First-principles data

With r2SCAN+rVV10, we obtain for cubic ordered ScSe0.75S0.25 [Pm-3m] (non-spin-polarized) an energy of formation of -1.89 eV per atom.